r2SCAN+D3(BJ)-ATM run on Se6 V1 Zr2, neutral antisite vanadium on the zirconium sublattice in a sheet, periodic cell with 36 atoms finished: work function = 6.0 eV
HISS run on Ti2Rh3, (001) film, about 8 Å thick finished: work function = 4.2 eV
MACE-MPA-0 (machine-learned potential) run on Ag1 Al3 Pt4 Y2 (P-4m2, no. 115) finished: bulk modulus = 108 GPa
r²SCAN run on F6 In1 Pt1 (P-1, no. 2), neutral hydrogen at an interstitial site (H_i), periodic cell with 32 atoms finished: density of states within about 0.4 eV of the Fermi level = 0.189 states/eV per atom
MS-PBEl run on As1 Au1 Sr1 (P63/mmc, no. 194), neutral strontium monovacancy (V_Sr), 24-atom supercell, referenced to the pure elements (remark: doubtful: it includes the strain energy of another functional's geometry) finished: defect formation energy = 3.7 eV
BEEF-vdW run on SrCuMnSe3 (P21/m), (010) surface, 5.9 Å film finished: calculated band gap = 0.0 eV
GGA-PBEsol run on Hf1 Si2 Ta1 W2 (Fmm2, no. 42), (110)-oriented surface, 8.7 Å thick layer finished: density of states within about 0.2 eV of the Fermi level = 0.811 states/eV per atom
r²SCAN run on CaMn2Bi2 (P21/m), (010) surface, 4.0 Å film (remark: not the ground state) finished: work function = 4.3 eV
r²SCAN run on UBC (Cmcm), neutral H interstitial, 24-atom cell finished: density of states within about 0.4 eV of the Fermi level = 1.124 states/eV per atom
PET-OMat-S (machine-learned potential) run on monoclinic NbTe2, gold on the niobium site (Au_Nb) (site 2 of 2), site fraction 1/9 finished: substitution energy = 1.8 eV
HISS run on Ir2In3 (P-3m1) finished: density of states within about 0.2 eV of the Fermi level = 0.485 states/eV per atom
GGA-PBEsol run on Cd1 Hg2 S4 Zn1 (C2, no. 5) finished: hole mass (harmonic mean over directions) = 0.136 m_e
r2SCAN+rVV10 run on Ge1 Mn1 Y1 (Pnma, no. 62), neutral manganese monovacancy (V_Mn), periodic cell with 24 atoms finished: density of states within about 0.4 eV of the Fermi level = 0.548 states/eV per atom, spin polarisation near the Fermi level = -10.86 %, net spin moment of the cell = 3.53 μB, largest spin moment on one atom = 3.953 μB
r²SCAN run on Ge13 Sn1 (P1, no. 1), arsenic on the germanium site (As_Ge) (site 12 of 13), site fraction 1/26 finished: lattice constant a = 4.087 Å, lattice constant b = 9.103 Å, lattice constant c = 9.962 Å, mean distance from the doped site to its 4 nearest neighbours = 2.525 Å, change in volume per atom = 1.109 %
r²SCAN run on CdZnS2 (Pna21), (100) surface, 10.2 Å film finished: surface energy = 0.5 J/m²
r2SCAN+SOC run on Al3 Au1 Ca3 Ge2 (P31m, no. 157), neutral antisite germanium on the aluminum sublattice (Ge_Al), periodic cell with 27 atoms finished: density of states within about 0.4 eV of the Fermi level = 0.212 states/eV per atom
GGA-PBEsol run on Au1 Ga2 Ir1 La1 (P4/nmm, no. 129), (100)-oriented surface, 6.4 Å thick layer finished: work function = 4.0 eV
r2SCAN+rVV10 run on Mo1 N1 Ta1 (P4/nmm, no. 129), manganese on the tantalum site (Mn_Ta), site fraction 1/8 finished: substitution energy = 1.5 eV
MACE-MPA-0 (machine-learned potential) run on Au1 Sr2 Zn3 (Fmmm, no. 69), neutral zinc monovacancy (V_Zn) (site 2 of 2), 36-atom supercell, referenced to the pure elements finished: defect formation energy = 0.7 eV
HSE run on As3 Ga3 In1 P1 (R3m, no. 160), (11-20)-oriented surface, 8.1 Å thick layer finished: calculated band gap = 1.7 eV
r²SCAN run on Ge2 Nb1 Ta1 V1 (Pmc21, no. 26) finished: density of states within about 0.4 eV of the Fermi level = 0.582 states/eV per atom, energy of mixing from TaNb2Ge2 and TaV2Ge2 in the P4/mbm structure = 16.57 meV/atom
HSE run on Zr3Ir (C2) finished: density of states within about 0.4 eV of the Fermi level = 0.869 states/eV per atom
mBEEF run on MoPt5 (Cmmm), (010) surface, 5.9 Å film finished: work function = 5.4 eV
r²SCAN run on Au2 N1 Sr4 (I4/mmm, no. 139), (100)-oriented surface, 7.6 Å thick layer finished: work function = 2.5 eV